DFT results

single-layer PtSe2 stacked on polar single-layer CuGaP2Se6, polar layer strained to fit √3×√3 on 1×1 cells rotated by 30°, upon reversing its dipole from pointing away from PtSe2 to pointing toward it
functional: rev-vdW-DF2
remark: not checked against measurements
variation of the out-of-plane electrostatic potential step Δφ (upper vacuum minus lower vacuum): 0.723 V
change in the conduction band discontinuity ΔEc (PtSe2 minus polar layer): -0.660 eV
average ESP shift at PtSe2 sites relative to polar-layer sites: 0.451 V

single-layer GaSe stacked on polar single-layer CuBiP2Se6, polar layer strained to fit √3×√3 on 1×1 cells rotated by 30°, upon reversing its dipole from pointing away from GaSe to pointing toward it
functional: rev-vdW-DF2
remark: not checked against measurements
variation of the out-of-plane electrostatic potential step Δφ (upper vacuum minus lower vacuum): 0.578 V
average ESP shift at GaSe sites relative to polar-layer sites: 0.274 V